DFT-LDA run on Ga2Ge2Se5 (space group P-3m1) finished: density of states within about 0.2 eV of the Fermi level = 0.191 states/eV per atom